Calculated properties

We ran r²SCAN on orthorhombic Sr2CaWN4 (space group Pmn21, #31) and found that its volume is 19 Å³/atom.
We ran r²SCAN shifted to the HSE06 gap on tetragonal LaCm(PO4)2 (space group I-4m2, #119) and found that its refractive index at long wavelengths is 1.74, its electronic permittivity is 3.03, its refractive index at 589 nm is 1.76, its birefringence at long wavelengths is 0.068, its birefringence at 589 nm is 0.071 and its Abbe number is 71.
When monoclinic Ca2RhSbO6 (space group P21/c, #14) is calculated with r²SCAN, the hole mass (at 9° from the normal to the bc plane) is 1.9 m_e, the hole mass (along b) is 2.0 m_e and the hole mass (at 9° from c) is 2.3 m_e.
We ran r²SCAN+U on trigonal NiInPuO6 (space group P-31c, #163) and found that its volume is 12 Å³/atom.
We ran r²SCAN on hexagonal LaPdIn (space group P-62m, #189) and found that its field gradient Vzz (La) is 5.18 ×10²¹ V/m², its field gradient's asymmetry (La) is 0.56, its quadrupole coupling size (La) is 25.8 MHz, its highest NQR line (La) is 5.35 MHz, its field gradient Vzz (In) is 2.62 ×10²¹ V/m² and its field gradient's asymmetry (In) is 0.71.
When triclinic C24H16HgMn2N4S6Sb2 (space group P-1, #2) is calculated with r²SCAN + SOC, the magnetic anisotropy constant is 0.030 MJ/m³ and the magnetic anisotropy energy is 0.065 meV per magnetic atom.
When triclinic La5FeRe3O16 (space group P-1, #2) is calculated with r²SCAN+U, the mean Bader charge (La) is 2.20 e, the mean Bader charge (Fe) is 1.49 e, the mean Bader charge (Re) is 2.44 e and the mean Bader charge (O) is -1.24 e.
When Ca3Mg2Ni7 (space group R-3m) is calculated with r²SCAN, the interband ε2 (0.5 eV) is 80, the interband ε2 (0.75 eV) is 54, the interband ε2 (1 eV) is 52, the interband ε2 (1.25 eV) is 32, the interband ε2 (1.5 eV) is 23 and the interband ε2 (2 eV) is 15.